First-principles data

At the WC level, Se substituting for O (4-fold site) in CaGeO3 perovskite (space group Pnma) (1 in 24) (remark: doubtful: it includes the strain energy of another functional's geometry) shows a substitution energy of 5.8 eV. At the r2SCAN level, gold substituting for palladium (site 3 of 3) in Sr2Pd4Sn3As (space group P-4m2, no. 115) (substituted fraction x = 1/16) shows a substitution energy of 0.4 eV. At the r2SCAN+D3(BJ)-ATM level, Ta substituting for Hf in HfZr2Cu (space group P4/mmm) (1 in 8) shows a substitution energy of 0.4 eV. At the TM level, tellurium substituting for sulfur (site 1 of 3) in enargite-type Cu3PS4 (substituted fraction x = 1/16) (remark: doubtful: it includes the strain energy of another functional's geometry) shows a substitution energy of 1.2 eV. According to SevenNet-l3i5 (machine-learned potential), P substituting for Se (site 1 of 2) in Mo2S3Se (space group R3m) (1 in 6) (remark: doubtful: it includes the strain energy of another functional's geometry) has a substitution energy of 0.6 eV. According to N12, Li substituting for Ag in NbAgIn2 (space group P4/mmm) (1 in 8) (remark: doubtful: it includes the strain energy of another functional's geometry) has a substitution energy of -0.2 eV. According to HSE06, nitrogen substituting for carbon in Sc2RuAgC (space group P4/mmm, no. 123) (substituted fraction x = 1/6) has a substitution energy of -1.8 eV. According to r2SCAN+rVV10, molybdenum substituting for ruthenium in Ta2RuPt (space group I4/mmm, no. 139) (substituted fraction x = 1/8) has a substitution energy of 1.2 eV. At the PET-OMat-S (machine-learned potential) level, silicon substituting for gallium (4-fold site) in SrRh2Ga2 (space group Cmme, no. 67) (substituted fraction x = 1/12) shows a substitution energy of -0.4 eV. At the HSE06 level, rubidium substituting for barium in Ba2MnO4 (space group I4/mmm, no. 139) (substituted fraction x = 1/10) (remark: not the ground state) shows a substitution energy of 5.2 eV. At the HSE06 level, Au substituting for Cu in Sc3Cu3SiGe2 (space group P31m) (1 in 9) shows a substitution energy of -0.2 eV. At the PET-OMat-S (machine-learned potential) level, yttrium substituting for strontium in Sr2AuBiO6 (space group C2/m, no. 12) (substituted fraction x = 1/10) shows a substitution energy of -2.2 eV. At the PBEsol level, chlorine substituting for selenium (site 1 of 3) in La8Ge3Se5 (space group R-3m, no. 166) (substituted fraction x = 1/10) shows a substitution energy of 0.3 eV. According to r2SCAN, hafnium substituting for titanium (site 2 of 4) in Ti5NbC3 (space group C2/m, no. 12) (substituted fraction x = 1/20) has a substitution energy of 0.2 eV. According to r2SCAN, cadmium substituting for aluminum (5-fold site) in andalusite (Al2SiO5) (substituted fraction x = 1/8) (remark: doubtful: two programs disagree under PBEsol) has a substitution energy of 8.2 eV. At the HSE06+D3(BJ) level, tin substituting for tellurium in CdI2-type HfTe2 (substituted fraction x = 1/18) (remark: doubtful: it includes the strain energy of another functional's geometry) shows a substitution energy of 2.6 eV. According to LDA, Br substituting for Cl in Y2H2ClI3 (space group P3m1) (1 in 4) (remark: doubtful: it includes the strain energy of another functional's geometry) has a substitution energy of 0.3 eV. At the HSE06 level, tin substituting for niobium in NbMo3 (space group P4/mmm, no. 123) (substituted fraction x = 1/8) shows a substitution energy of 1.6 eV. According to PBEsol, Hg substituting for In in La2InBi5 (space group Cmmm) (1 in 4) has a substitution energy of 0.0 eV. According to TM, bismuth substituting for arsenic (9-fold site) in SrRh6As4 (space group P-6m2, no. 187) (substituted fraction x = 1/12) (remark: doubtful: it includes the strain energy of another functional's geometry) has a substitution energy of 2.1 eV. According to r2SCAN, oxygen substituting for nitrogen in P4N3Cl11 (space group R3, no. 146) (substituted fraction x = 1/6) has a substitution energy of -0.9 eV. According to MACE-MPA-0 (machine-learned potential), iodine substituting for sulfur in La3Se2S (space group P-3m1, no. 164) (substituted fraction x = 1/4) has a substitution energy of 2.4 eV. At the PBEsol level, iridium substituting for cobalt in CoPt3 (space group I4/mmm, no. 139) (substituted fraction x = 1/8) shows a substitution energy of 0.4 eV. According to SevenNet-l3i5 (machine-learned potential), cobalt substituting for palladium in PdAg5 (space group Cmmm, no. 65) (substituted fraction x = 1/6) has a substitution energy of 1.6 eV.